Simulation summary

formula & space group & case & functional & remark & highest optical phonon frequency at Γ [1/cm] \\
\hline
MoTiN & R3m & at the lattice parameters of TiMoC & MACE-MPA-0 (machine-learned potential) & without LO-TO splitting & 454 \\
chalcopyrite AlGaN2 & - & - & DFT (PBEsol) & without LO-TO splitting & 712 \\